Calculated properties

Q: What does HISS+SOC give for a slab model of the (110) surface of CaBa₂TeO₆ (around 12 Å in thickness)?
A: The computed bandgap energy is 4.6 eV.

Task: estimate the r²SCAN result for P at the C position (P_C) (next to 3 Mo and 3 Ti) in MoTi₂C₂Si [P6̄m2] (1 in every 16 substituted).
Answer: D(E) averaged from about 0.4 eV below to about 0.4 eV above EF 0.371 states/eV per atom

Task: estimate the HSE result for neutral antisite La on the Ba sublattice (La_Ba) in LaBaF₅ [C2/c] (28-atom supercell, referenced to the pure elements).
Answer: E_f 1.8 eV

Task: estimate the GGA-PBEsol result for the (100) surface of K₂RbI₃ [Immm] (10.0 Å thick film).
Answer: IP 5.4 eV

Task: estimate the GGA-PBEsol result for Sb at the Te position (Sb_Te) (site 5 of 6) in Zn₂CdMg₃Te₆ [P1] (1 in every 24 substituted) (remark: doubtful).
Answer: substitution energy E_sub 2.0 eV

Task: estimate the GFN1-xTB (tight binding) result for WNb₂Se₆ [C2/m].
Answer: D(E) averaged from about 0.4 eV below to about 0.4 eV above EF 0.708 states/eV per atom

Q: What does r2SCAN+D4 give for a neutral Sb vacancy (V_Sb) (site 1 of 3) in GaIn₇As₅Sb₃ [R3m] (48-atom supercell, referenced to the pure elements) (remark: doubtful: it includes the strain energy of another functional's geometry)?
A: The E_f is 2.1 eV.

Q: What does r²SCAN give for a neutral Ni vacancy (site 2 of 2) in MgNi2IrO6 [R3] (40-atom cell) (remark: doubtful)?
A: The mean outward relaxation of the nearest neighbours around the defect is 0.156 angstrom and the maximum change in position of a host atom is 0.165 angstrom.

Q: What does HSE give for P at the N position (P_N) (next to 2 In, 2 Sc and 2 Y) in In₃Sc₃Y₂N₈ [P4̄m2] (1 in every 16 substituted)?
A: The computed max. energy gap near EF is 0.708 eV and the computed E_gap (HOMO-LUMO) is 0.708 eV.

Q: What does BLYP+D3(BJ) give for Ca4SbTe2Br [Cccm]?
A: The me* is 0.37 mₑ.

Q: What does r²SCAN give for Nb₂SrBa₃O₉ [P3̄m1]?
A: The formation energy per atom is -3.2 eV per atom.

Task: estimate the WC result for the (010) surface of MgCdS2 [Pmmn] (7.9 Å film).
Answer: computed lowest direct bandgap 1.089 eV

Q: What does TPSS give for CsS [P6̄2m]?
A: The hole eff. mass (directional harmonic avg.) is 2.025 mₑ.

Q: What does r2SCAN+D3(BJ) give for the (101) surface of AlSb [P42/mnm] (11.3 Å film)?
A: The IP is 5.1 eV.
Experimentally, AlSb (F-43m) has an ionisation energy of 5.2 eV.

Task: estimate the r²SCAN result for a neutral Pd vacancy (V_Pd) in Ga₄PdIr₂Ba [R3̄m] (32-atom supercell).
Answer: D(E) averaged from about 0.4 eV below to about 0.4 eV above EF 0.385 states/eV per atom

Task: estimate the LDA result for the (110) surface of Al₂CoTa [P4/mmm] (12.0 Å thick film).
Answer: total magnetic moment per atom 0.1 μB per atom